Task: estimate the r2SCAN+rVV10 result for the (10-10) surface of KAgTe (P63/mmc).
Answer: surface energy σ 0.50 J m⁻²

Q: What does DFT-r2SCAN give for the (102) surface plane of MgGa$_{2}$GeN$_{4}$ (I$\bar{4}$2m)?
A: The surface energy σ is 2.03 J m⁻².

Task: estimate the DFT-r2SCAN result for tetragonal Al1 Au1 Li2 Sb2 (211) (I-42d, No. 122) (remark: may be polar).
Answer: surface energy σ 0.44 J m⁻²

Q: What does r2SCAN+rVV10 give for the (100) surface plane of (C$_{2}$H$_{6}$)(CH$_{4}$)(HCl)$_{2}$(PCl$_{2}$F) (P1)?
A: The surface energy σ is 0.08 J m⁻².